Calculated properties

We ran G0W0 with the Bethe-Salpeter equation (from r2SCAN) on NaCl-type barium monoxide and found that its calculated optical gap E_opt from G_0W_0 plus the Bethe-Salpeter equation is 3.51 eV, its lowest G₀W₀-BSE excitation energy at Q = 0 is 3.51 eV and its calculated exciton binding energy included in the optical gap is 0.34 eV. Experiment gives it a band gap of 3.8 eV (cubic, 300 K).

When Ga2MgSiP4 (I-4) is calculated with G0W0 with the Wannier-Mott model (from r2SCAN) (remark: with the binding by the Wannier-Mott model), the calculated optical gap E_opt from G_0W_0 plus the Bethe-Salpeter equation is 2.24 eV and the lowest G₀W₀-BSE excitation energy at Q = 0 is 2.24 eV.